vdW-DF gives spinel LiV$_{2}$O$_{4}$ (relaxed from Imma) a net magnetization of 0.4 Bohr magnetons per atom.
BLYP predicts that tetragonal FePtPd$_{6}$ (space group P4/mmm, #123) (lattice fixed to that of FePtNi$_{6}$) has a net magnetization of 0.5 Bohr magnetons per atom.
PBEsol gives a sheet of VCrCl6 (-0.5% uniaxial strain in its plane, at right angles to a shortest lattice vector) a net magnetization of 0.6 Bohr magnetons per atom.
As measured, BiFeO3 (perovskite) has a saturation moment per atom of 0.01 μB (in a saturating field, 5 K, weak ferromagnetism of canted antiferromagnet, epitaxial film, SQUID magnetometry). revTPSS gives rhombohedral bismuth ferrite (BiFeO$_{3}$) (space group R3c, #161) (-0.5% isotropic strain within the (0001) plane) (remark: not the ground state) a net magnetization of 0.7 Bohr magnetons per atom.
PBE gives tetragonal Nb$_{6}$V$_{4}$Pt$_{5}$ (space group P4$_{2}$/mnm, #136) a net magnetization of 0.0 Bohr magnetons per atom.
PBEsol predicts that L11 NiCu (space group R-3m) (+2% biaxial strain in the (0001) plane, other dimensions held) (remark: doubtful) has a net magnetization of 0.1 Bohr magnetons per atom.
LDA predicts that trigonal Fe$_{2}$Ni (space group P-3m1, #164) (-1.2% isotropic strain within the (0001) plane) has a net magnetization of 2.0 Bohr magnetons per atom.
PBE gives monoclinic AuCuMn$_{2}$Sb$_{2}$ (space group Cm, #8) (-0.5% uniaxial deformation along [001]) a net magnetization of 0.0 Bohr magnetons per atom.
LDA (VWN)+U gives monoclinic MnGeS$_{2}$ (space group C2/m, #12) ((001) plane strained biaxially by -1.5%, remaining dimensions unchanged) a net magnetization of 0.0 Bohr magnetons per atom.
PBEsol gives InVSe4 (space group P21/c) (spins ferromagnetic) a net magnetization of 0.2 Bohr magnetons per atom.
PBEsol gives rhombohedral InGaCuO$_{4}$ (space group R3m, #160) (+0.75% uniaxial deformation along [11-20]) a net magnetization of 0.1 Bohr magnetons per atom.
PBEsol predicts that orthorhombic Ce$_{2}$SnS$_{5}$ (space group Pbam, #55) has a net magnetization of 0.2 Bohr magnetons per atom.
PW91 gives tetragonal CoCuAl$_{2}$ (space group P4/mmm, #123) a net magnetization of 0.1 Bohr magnetons per atom.
HSE06 gives orthorhombic lanthanum chromite (moments aligned ferromagnetically) a net magnetization of 0.6 Bohr magnetons per atom.
Measurements on TiCrIr2B2 (phase not stated) find a saturation moment per atom of 0.0083 μB (2 K, at 5 T). PBE predicts that TiCrIr2B2 (space group P-62m) has a net magnetization of 0.2 Bohr magnetons per atom.
PBE+U predicts that monoclinic TlNiO$_{2}$F$_{2}$ (space group P2$_{1}$/m, #11) has a net magnetization of 0.2 Bohr magnetons per atom.
PBE gives tetragonal Fe$_{2}$Co$_{2}$N (space group P4/mmm, #123) (-0.8% isotropic strain within the (001) plane) a net magnetization of 1.6 Bohr magnetons per atom.
HSE03 gives monoclinic Na$_{2}$VAlO$_{4}$ (space group C2/m, #12) (ferromagnetic (001) planes stacked antiferromagnetically) a net magnetization of 0.0 Bohr magnetons per atom.
r2SCAN predicts that monoclinic Li$_{2}$CuF$_{4}$ (space group P2$_{1}$/c, #14) has a net magnetization of 0.1 Bohr magnetons per atom.
PBE gives tetragonal As$_{2}$TaOsO$_{8}$ (space group I-4, #82) a net magnetization of 0.1 Bohr magnetons per atom.
PBE+U predicts that trigonal AgHgFeF$_{6}$ (space group P-31c, #163) has a net magnetization of 0.0 Bohr magnetons per atom.
LDA gives monoclinic Th$_{2}$FeS$_{5}$ (space group C2/c, #15) (moments aligned ferromagnetically) a net magnetization of 0.4 Bohr magnetons per atom.
PBEsol predicts that a sheet of PtTaVS$_{6}$ has a net magnetization of 0.2 Bohr magnetons per atom.
PBEsol predicts that cubic PbV$_{2}$SnO$_{6}$ (space group Fm-3m, #225) has a net magnetization of 0.1 Bohr magnetons per atom.
LDA predicts that MnCoNi4Al4 (space group P4mm) (+3% biaxial strain in the (001) plane, other dimensions held) has a net magnetization of 0.4 Bohr magnetons per atom.
r2SCAN predicts that Ca4Fe9O17 (space group C2) has a net magnetization of 0.5 Bohr magnetons per atom.
In experiments on SrRuO3 (orthorhombic perovskite, Pnma), the saturation moment per atom is 0.28 μB. PBEsol predicts that tetragonal perovskite SRO (space group I4/mcm, #140) has a net magnetization of 0.3 Bohr magnetons per atom.
RPBE gives gamma′-Fe$_{4}$C (+1.5% uniaxial deformation along [111]) a net magnetization of 1.6 Bohr magnetons per atom.
PBE predicts that SrRuS3 (space group Pm-3m) has a net magnetization of 0.5 Bohr magnetons per atom.
PBE+U gives BiMnAl2O6 (space group R3) a net magnetization of 0.4 Bohr magnetons per atom.
PBE gives rhombohedral CuZnO$_{2}$ (space group R-3m, #166) a net magnetization of 0.2 Bohr magnetons per atom.
PBE+D3(BJ) predicts that VNbS2Se2 (space group P3m1) (on the lattice of MoNbS2Se2) has a net magnetization of 0.2 Bohr magnetons per atom.